Computed values

hexagonal Ti3SiN2 (P63/mmc, #194), on the lattice of Ti3GeN2 / HSE / calculated band gap: 0.00 eV
LaMn2Sb2 (P-3m1) / vdW-DF2 / calculated band gap: 0.00 eV
Hf5Cr (Cmmm), on the lattice of Ti5Cr / GGA-PBEsol / calculated band gap: 0.00 eV
CuHg2InSe4 (I-4), +1% biaxial strain in the (001) plane / r²SCAN / calculated band gap: 0.00 eV
monoclinic Ag2ZnSiS2Te2 (C2, #5) / r²SCAN / calculated band gap: 1.12 eV
Ga3BP4 (R3m), -2% uniaxial strain along [0001] / GW (G₀W₀@HSE06) / calculated band gap: 1.76 eV
tetragonal metallic rhodium (I4/mmm, #139) / HSE / calculated band gap: 0.00 eV [lab value: Rh (phase not stated): band gap 0 eV (a metal, no gap)]
NaSr2InI2Br4 (P1), at 1 GPa / HSE / calculated band gap: 4.02 eV
wurtzite AlN (P63mc), +2.25% shear strain between [0001] and [11-20] / r²SCAN+D3(BJ) / calculated band gap: 4.94 eV [lab value: unstrained AlN (adamantine, P63mc): band gap 6.2 eV (300 K)]
rhombohedral barium titanium oxide / GW (G₀W₀@HSE06) / calculated band gap: 4.21 eV [lab value: BaTiO3 (perovskite, P4mm): band gap 3.3 eV (approximate)]
tetragonal NbMo2 (P4/nmm, #129) / HISS / calculated band gap: 0.00 eV
cubic Ti3InO (Pm-3m, #221) / HISS / calculated band gap: 0.00 eV
tetragonal TaRuCu (I4mm, #107) / HSE / calculated band gap: 0.00 eV
CaGeP2O8 (C2/m) / SCAN+rVV10 / calculated band gap: 5.03 eV
rhombohedral BaSrAsBr (R3m, #160) / HSE / calculated band gap: 2.01 eV
rhombohedral Na2PbSnCl6 (R3, #146), -3% uniaxial strain along [0001], other dimensions held / LDA / calculated band gap: 3.30 eV
CaSnS2 (P4/mmm) / HSE / calculated band gap: 0.00 eV
tetragonal TaNbWZn (I4/mmm, #139) / HSE / calculated band gap: 0.00 eV
tetragonal CaLa2GeN (P4/mmm, #123) / GGA-PBEsol / calculated band gap: 0.00 eV
Ti3C (R-3c) / HSE / calculated band gap: 0.00 eV
tetragonal ZrZnBi (I4/mmm, #139) / HISS+SOC / calculated band gap: 0.00 eV
ZrHf2Mo (P4/mmm), on the lattice of ZrTi2Mo / HSE / calculated band gap: 0.00 eV
Mg2CdZn3S6 (P3m1) / HSEsol / calculated band gap: 1.59 eV
magnesium aluminum oxide spinel, -3% uniaxial strain along [111] / SCAN / calculated band gap: 6.12 eV
rhombohedral NaAgF6 (R-3m, #166), at 1.5 GPa / SCAN / calculated band gap: 1.90 eV
hexagonal AgNiP (P-6m2, #187) / HSE / calculated band gap: 0.00 eV
monoclinic InGa2BAs3P (Cm, #8) / HSEsol+SOC / calculated band gap: 0.71 eV
anatase hafnium dioxide, at 12 GPa / GGA-PBEsol / calculated band gap: 4.39 eV [lab value: HfO2 (amorphous) at ambient pressure: band gap 5.7 eV (electron energy loss spectroscopy)]
tetragonal Hf5Pt3 (P-4m2, #115) / MS2 / calculated band gap: 0.00 eV
rhombohedral silver tantalate (R-3c, #167) / vdW-DF3-opt1 / calculated band gap: 1.78 eV
tetragonal NdCuP2 (I-4m2, #119) / r²SCAN / calculated band gap: 0.00 eV
tetragonal Rb2MgSiSe4 (I-42m, #121), on the lattice of Rb2MgSiS4 / GGA-PBEsol / calculated band gap: 2.67 eV